| formula | symmetry | method | lowest optical phonon at the zone centre (negative if imaginary) [cm⁻¹] |
|---|---|---|---|
| HfZrTiSe6 | P3m1 | r²SCAN+D3(BJ) | 19.99 |
| Mo3N | P-6m2 | r2SCAN meta-GGA | -44.02 |